DFT results

* Zn2SSe (Pmc21): PBEsol lattice constant a 3.881 angstrom, unit-cell parameter b 6.723 angstrom, c lattice constant 6.373 angstrom, theoretical density 4.830 g/cm3, average nearest-neighbor distance 2.352 angstrom, mean interatomic distance between sulfur and its 4 nearest neighbouring atoms 2.330 angstrom
* PtAgBi2O6 (R3), P substituting for O (4-fold site), 1 in 18: HSE06 (remark: doubtful: it includes the strain energy of another functional's geometry) ΔE_sub 1.78 eV
* ordered In0.2Ga0.8P (#160): PBEsol lattice constant a 3.903 angstrom, c lattice constant 47.97 angstrom, theoretical density 4.318 g/cm3, average nearest-neighbor distance 2.367 angstrom, smallest interatomic separation 2.341 angstrom
* ordered YSc1.5In0.5N3 (#5), V_Sc^× (site 2 of 3), 36-atom host supercell, chemical potentials taken from the elemental phases: PBEsol formation energy 9.27 eV
* Y2RuNi (P4/mmm), Hf substituting for Y, 1 in 16: N12 electronic DOS in a window of about ±0.4 eV centered on the Fermi energy 0.490 states/eV per atom
* InLaF6 (#225), O_F, 1/24 substitution: DD-r²SCANH (remark: doubtful: the run may have ended in a false, metastable or unconverged electronic or spin state) calculated max. energy gap near EF 5.617 eV, calculated E_gap (HOMO-LUMO) 0.000 eV
* ordered W0.5Mo0.5S0.25Te1.75 (#156), V_Te^× (site 3 of 7), 36-atom host supercell, chemical potentials taken from the elemental phases: r²SCAN+rVV10 formation energy 2.75 eV
* CuMg2(010) (#70), film thickness 6.7 Å: PBEsol electronic DOS in a window of about ±0.2 eV centered on the Fermi energy 0.522 states/eV per atom
* molybdenum mononitride (#194), Zn_Mo (site 1 of 2), 6.25% Zn-doped: MS-PBEl electronic DOS in a window of about ±0.4 eV centered on the Fermi energy 0.355 states/eV per atom
* CrCs2F6(110) (#225), film thickness 9.4 Å: N12-SX VBM depth below vacuum 8.42 eV
* Ni8N (#225), Fe_Ni (13-fold site), 1/32 substitution: PBEsol ΔE_sub -0.34 eV
* IrAsTe (#29): HISS+SOC calculated bandgap 1.60 eV
* bismuth-I: SCAN+rVV10 (remark: doubtful) electronic DOS in a window of about ±0.4 eV centered on the Fermi energy 0.184 states/eV per atom
* Re3Ta3S11Cl (#2), far configuration: optB88-vdW electronic DOS in a window of about ±0.4 eV centered on the Fermi energy 0.277 states/eV per atom
* Al2SrTe4 (#66), V_Al^×, 28-atom simulation cell: HSE06 (remark: doubtful) calculated max. energy gap near EF 0.467 eV, cell spin magnetic moment 0.000 μB, largest local spin magnetic moment μ_spin 0.000 μB
* Al6MoTi (#123), Al_Mo^×, 32-atom host supercell, chemical potentials taken from the elemental phases: r²SCAN+SOC formation energy 2.11 eV
* TiZnSiO5 (#9), In_Zn, 1/4 substitution: WC calculated max. energy gap near EF 2.732 eV, calculated E_gap (HOMO-LUMO) 0.042 eV
* SnSe5 (#12), ultrathin sheet, 2L: rVV10 cleaving energy 0.43 J/m^2
* ordered In0.875Ga0.125P0.625As0.375 (#156), V_P^× (site 3 of 5), 48-atom host supercell, chemical potentials taken from the elemental phases: PBEsol (remark: doubtful) formation energy 2.33 eV
* In3AlCu4La3 (#160): PET-OMat-S (machine-learned potential) bulk modulus K 67 GPa
* permingeatite (Cu3SbSe4), Ga_Cu (site 2 of 2), 1/12 substitution: PET-MAD-S 1.6 (machine-learned potential) ΔE_sub -0.48 eV
* inverse Heusler AlCoFe2(110), film thickness 8.0 Å: HSE06 calculated bandgap 0.00 eV
* Mo2WZrS8 (#156), V_S^× (site 8 of 8), 36-atom host supercell, chemical potentials taken from the elemental phases: HSE06 (remark: doubtful: it includes the strain energy of another functional's geometry) formation energy 2.40 eV
* Al4GaPt (#70), Pt_i^×, 24-atom simulation cell: r2SCAN max. displacement of host atoms 0.207 angstrom
* α-copper indium diselenide, Rh_In, 1/8 substitution: LDA calculated E_gap (HOMO-LUMO) 0.000 eV
* CoScBN (#129): PBEsol (remark: without LO-TO splitting) maximum zone-center phonon frequency (no LO-TO splitting) 1031 cm⁻¹
* Al3Ag4(100) (#71), film thickness 6.1 Å: r²SCAN+SOC E_vac − EF 4.18 eV
* Pt2YSrP2 (#164): PET-OMAD-S (machine-learned potential) frequency of the lowest Γ-point optical mode (negative values denote imaginary frequencies) 67.98 cm⁻¹
* Cs2GeI4 (#139), V_I^× (next to 1 Ge), 35-atom host supercell, chemical potentials taken from the elemental phases: r2SCAN (remark: doubtful) formation energy 2.33 eV
* NiSn2F6 (#147), ultrathin sheet, layer number N = 1: LDA+U effective mass of electrons 2.00 m0
* Zr2Hf (#191), Hf_i^×, 36-atom simulation cell: PBEsol electronic DOS in a window of about ±0.4 eV centered on the Fermi energy 0.958 states/eV per atom
* ZnPtSr2(100) (#11), film thickness 5.8 Å: PET-OMAD-S (machine-learned potential) surface formation energy 0.44 J/m^2